Calculated properties

When TmCo2B2C (I4/mmm) is calculated with r²SCAN, the average partial charge on thulium by Bader partitioning is 1.83 e, the average partial charge on cobalt by Bader partitioning is -0.04 e, the average partial charge on boron by Bader partitioning is 0.37 e and the average partial charge on carbon by Bader partitioning is -2.50 e.

We ran r²SCAN+U on Mg30FeAlO32 (P4/mmm) and found that its μ_0M_s is 0.059 T.

We ran r²SCAN on YRuGa4 (P21/m, No. 11) and found that its color coordinate L* is 80, its a* (CIELAB colour) is 0.00, its b* coordinate in CIELAB colour space is 1 and its CIELAB chroma C* is 1.

When CrPd6Sb (P4/mmm) is calculated with r²SCAN, the chromium electric field gradient (Vzz) is -0.58 ×10²¹ V/m², the asymmetry parameter η of the Cr EFG tensor is 0.00, the magnitude of the Cr quadrupole coupling constant is 2.12 MHz, the frequency of the uppermost Cr NQR line is 1.06 MHz, the antimony electric field gradient (Vzz) is -0.37 ×10²¹ V/m² and the asymmetry parameter η of the Sb EFG tensor is 0.00.